Nb(110) slab with a single W-for-Nb substitution at 2.2 Å depth; rev-vdW-DF2 (remark: this method missed its lab check on pure metals); W_Nb defect formation energy with chemical potentials from solid W and solid Nb: -0.09 eV; E_segr from a like site at 4.6 Å depth to this site (negative if exothermic): 0.04 eV
bixbyite indium sesquioxide, indium vacancy defect, charge +1, spin 1, on the In site with 6 O at a mean 2.19 Å, about C1 symmetry, nucleus: In with 6 O at 2.07 to 2.29 Å, 2.29 Å from the atom with the most spin; HSE06 (remark: a lower, rearranged state exists; the state is in doubt); ∫(ρ↑ − ρ↓) dV over the atom's Voronoi cell: -0.004 electrons; Ns↑ − Ns↓ in the atom's PAW sphere: -0.003 electrons; p-orbital spin population in the atom's PAW sphere: -0.004 electrons; d-orbital spin population in the atom's PAW sphere: 0.001 electrons
low-density a-InGaZnO₄ model with ρ = 5.24 g·cm⁻³, In atom (neighbours O at 2.03, 2.12, 2.17 and 2.32 Å; nearest metal Zn at 2.96 Å; 1.89 Å from the defect) with the most spin in its sphere at an O vacancy (charge +1; the missing O was bonded to 1 In and 3 Zn; nearest metals In at 1.9 Å, Zn at 2.3 Å, Zn at 2.3 Å, Zn at 2.5 Å and Ga at 3.8 Å); HSE06 on r²SCAN geometries (remark: not checked against measurements; a learned potential made the glass; this method's Ga and In couplings were 30 to 70% too small in two measured radicals; the isotropic part lacks core polarization; this form is never the stable one in HSE06); isotropic part of the ¹¹⁵In hyperfine tensor: 3405 MHz; ¹¹⁵In HFCC (smallest-magnitude principal component): 3325 MHz; principal value of A(¹¹⁵In) with the second-largest magnitude: 3331 MHz; principal hyperfine parameter Aii of ¹¹⁵In (largest in magnitude): 3559 MHz
Te + Pb system (two neutral atoms in free space), zero of energy at infinitely separated atoms, lowest electronic state obtained; scalar-relativistic ωB97M-V (remark: not checked against measurements; lacks spin-orbit coupling, which matters here); V(r = 1.2 Å): 154.6 eV; V(r = 1.3 Å): 100.9 eV; V(r = 1.4 Å): 66.22 eV; V(r = 1.5 Å): 43.42 eV; V(r = 1.6 Å): 28.09 eV; V(r = 1.8 Å): 10.43 eV
LiPd2Sn (Fm-3m); r2SCAN (remark: not checked against measurements; the lattice has imaginary phonons at 295 K in one or more functionals); Sn p-orbital share of the PDOS at EF: 36 %
HfSiO₄ (hafnium orthosilicate) (I4₁/amd), phosphorus dopant on a silicon site adjacent to an oxygen vacancy defect, lowest-energy configuration for each charge state; r2SCAN (remark: not checked against measurements); charge-state -1 relaxation volume, Fermi level pinned to the valence band edge: 1.4 Å3; charge-state -1 relaxation volume, Fermi level pinned to the conduction band edge: -2.6 Å3; formation energy shift per percent of tensile biaxial (001) strain, q = -1, at EF = EV: -5 meV/%; strain sensitivity of the defect formation energy under [100] uniaxial tensile stress, signed minimum over orientations (q = -1, Fermi level at VBM): -3 meV/%; formation energy change per unit tensile strain under [100] uniaxial stress, highest value over orientations, q = -1, EF at the valence band maximum: -2 meV/%
ligand substitution in water ([Ga(C₂O₄)(H₂O)₄]⁺ + C₂O₄²⁻ ⇄ [Ga(C₂O₄)₂(H₂O)₂]⁻ + 2 H₂O), ligand, in any protonation state: oxalate; r²SCAN-D4/SMD//B3LYP-D4 with no outer waters (remark: the same calculation in ωB97M-V/SMD missed its lab check; the method's mean absolute error on like measurements is 8.8 log units); binding constant expressed as log10 K at 25 °C: 20.2
a-InGaZnO (In:Ga:Zn = 4:2:3) with one O atom replaced by Cl, O site originally coordinated by Zn (2.08 Å) and three In (2.11, 2.18 and 2.21 Å); HSE06 (remark: a learned potential made the glass; not checked against measurements; one site in one model); transition level (-/+) below Ec: -0.88 eV
dissociation of gaseous Ru(CO)₂(PF₃) into Ru(CO)₂ and PF₃; ωB97M-V//ωB97X-D3(BJ) (remark: not checked against measurements); bond dissociation energy D_0: 1.53 eV
gaseous Ni(C2Me2)(CO)2, name: (2-butyne)dicarbonylnickel; ωB97M-V//ωB97X-D3(BJ) (remark: not checked against measurements; more diffuse functions might bind the anion more; the ion is at best metastable); electron affinity (adiabatic): -0.09 eV; negative-ion vertical detachment energy: 0.06 eV
zinc-blende Si₀.₅Ge₀.₅, carbon interstitial, an ordered alloy, charge -1, spin 1/2, about Cs symmetry, nucleus: Ge with 4 Si at 2.37 to 2.40 Å, 3.72 Å from the atom with the most spin, mean of 2 alike; HSE06 (remark: the isotropic part lacks core polarization); a_iso(⁷³Ge): -14.1 MHz; ⁷³Ge anisotropic hf coupling A_aniso (A∥ = A_iso + 2A_aniso): -1.23 MHz
amorphous MoO₃ slab with a surface OH density of 4.1 per nm², modeling the native oxide on molybdenum, reaction O-H* + Ru(chd)(CO)3 → O-Ru(CO)3(chd·H)* (Ru(chd)(CO)3 = tricarbonyl(1,3-cyclohexadiene)ruthenium), at a gas pressure of 10 Pa, in a 1.46 nm² simulation cell; transition-state theory on optB88-vdW//r²SCAN+rVV10 (remark: r2SCAN+rVV10 missed its lab check on sticking probabilities; one patch of a glass that a learned potential made; with estimated vibrations); log10 of the reverse rate constant in s⁻¹ at 250 °C: 2.9